{"formula": "InAl3As3Sb", "sg": "Cm", "case": "(010) surface, 8.3 Å film", "xc": "LDA", "remark": "doubtful: it includes the strain energy of another functional's geometry", "surface energy [J/m²]": 0.75}
{"formula": "CaCuZnAl(11-20)", "sg": "R3m", "case": "8.5 Å film", "xc": "r²SCAN", "surface energy [J/m²]": 1.13}
{"formula": "AuInBi(10-10)", "sg": "P63mc", "case": "7.8 Å film", "xc": "HSE12s", "remark": "doubtful: it includes the strain energy of another functional's geometry", "surface energy [J/m²]": 0.36}
{"formula": "Li2CaBr4(010)", "sg": "C2/m", "case": "8.5 Å film", "xc": "HSE", "surface energy [J/m²]": 0.24}